Calculated properties

* clean (0001) surface of ruthenium, reaction Ru(tmm)(CO)3 → Ru(tmm)(CO)2* + CO* (Ru(tmm)(CO)3 = tricarbonyl(trimethylenemethane)ruthenium) at a full inhibitor layer of HCOOH (bound by HCOOH → CHO2* + ½ H2; 7.6 per nm²), slab cell with a surface area of 1.57 nm²: r2SCAN+rVV10 (remark: the inhibitors move aside, over an unknown barrier) reacting Ru-C distance at the transition state (shorter of two) 3.11 Å, reacting Ru-C distance at the transition state (longer of two) 3.67 Å
* clean (111) surface of copper, reaction Ru(dmbd)(CO)3 → Ru(dmbd)(CO)2* + CO* (Ru(dmbd)(CO)3 = tricarbonyl(2,3-dimethylbutadiene)ruthenium) at a full inhibitor layer of 3-hexyne (bound by hexyne → C6H9* + ½ H2; 2.7 per nm²), slab cell with a surface area of 1.48 nm²: r2SCAN+rVV10 reacting Ru-C distance at the transition state 3.09 Å, reacting C-Cu distance at the transition state 3.66 Å
* clean (111) surface of platinum, reaction Ru(tmm)(CO)3 → Ru(tmm)(CO)2* + CO* (Ru(tmm)(CO)3 = tricarbonyl(trimethylenemethane)ruthenium) at a full inhibitor layer of ethanol (bound by EtOH → C2H5O* + ½ H2; 4.2 per nm²), slab cell with a surface area of 1.67 nm²: r2SCAN+rVV10 (remark: the reference layer relaxed to a lower form) reacting Ru-C distance at the transition state 2.61 Å, reacting Ru-Pt distance at the transition state 2.62 Å, reacting C-Pt distance at the transition state 1.86 Å
* bare TiN(100), reaction Ru(tmm)(CO)3 → Ru(tmm)(CO)2* + CO* (Ru(tmm)(CO)3 = tricarbonyl(trimethylenemethane)ruthenium) at a full inhibitor layer of 1,2,4-triazole (bound by triazole → C2H2N3* + ½ H2; 5.6 per nm²), less one molecule per cell,, 1.78 nm² cell: r2SCAN+rVV10 (remark: an unconfirmed saddle; its electronic state is in doubt) reacting Ru-C distance at the transition state 2.58 Å, reacting C-Ti distance at the transition state 3.49 Å